Computed values

## the gas-phase ligand exchange Hf(CH3)3Cl + Al(CH3)3 → Hf(CH3)4 + Al(CH3)2Cl
PBE0-D3(BJ)//ωB97X-D3(BJ) results
remark: not checked against measurements
298 K reaction enthalpy: 42.0 kJ/mol